DFT results

Within PBEsol+D3(BJ), Ge3Si2C (space group I-4m2) (remark: doubtful: it includes the strain energy of another functional's geometry) is found to have an energy of formation of 0.38 eV/atom.
Within PET-MAD-S 1.6 (machine-learned potential), Rb₂SbF₅ (space group Cmcm, orthorhombic) is found to have a bulk modulus of 25 GPa.
Within PBEsol+SOC, Ba₂CoGa (space group R3m, rhombohedral) is found to have a density of states within about 0.2 eV of the Fermi level of 1.216 states/eV per atom.
Hg4MgSe4Te (space group Imm2) was studied in mBEEF, where its energy of formation equals -0.40 eV/atom.
Within DFT-PBEsol, ZnBiS₂Cl (space group C2/m, monoclinic) is found to have a shear modulus (Hill average) of 27.07 GPa, a Young's modulus (Hill average) of 69.81 GPa, a Poisson's ratio (Hill average) of 0.290, a longitudinal speed of sound in a polycrystal of 3.924 km/s and a transverse speed of sound in a polycrystal of 2.135 km/s.
monoclinic HfO₂ (space group P2₁/c, monoclinic) (shear strain of +3.38% between the [001] and [010] directions) was studied in PBE0-1/3, where its theoretical band gap equals 7.20 eV. As measured, unstrained HfO2 (monoclinic, P21/c) has a band gap of 5.7 eV.
Mg₂Si (space group Fm-3m, cubic) ((110) in-plane biaxial strain of +3%, no out-of-plane cell relaxation) was studied in WC, where its energy relative to the unstrained cell equals 15.43 meV/atom and its mean in-plane stress, positive in tension equals 3.699 GPa.
Within BEEF-vdW, LaZnGa3 (space group I-4m2) is found to have an energy of formation of -0.50 eV/atom.
Within PET-MAD-S 1.6 (machine-learned potential), BaThF₆ (space group Fm-3m, cubic) is found to have a lowest optical phonon at the zone centre (negative if imaginary) of -78.32 cm⁻¹.
Within DFT (r2SCAN), LiAg₃TiSe₃S (space group R3m, rhombohedral) is found to have a theoretical band gap of 1.49 eV.
Cs₂CaCdBi₂ (space group P-4m2, tetragonal) was studied in AM05, where its theoretical band gap equals 0.25 eV.
Within AM05, TaTiRu10 (space group Imm2) (remark: doubtful: it includes the strain energy of another functional's geometry) is found to have an energy of formation of -0.09 eV/atom.